r²SCAN on r²SCAN+rVV10 geometries gives a surface O atom (bonded to Hf, and to C of the adsorbate; 0.6 Å above the adsorbate-free surface's top heavy atom) beside intact adsorbed Cr(CO)6 on hydroxylated monoclinic HfO₂(1̄11) surface (2.3 terminal OH/nm², 2.3 bridging OH/nm²) (coverage 0.76 per nm²) (remark: a bond of the surface opens) a ground-state q_Bader(O) of -1.24 e.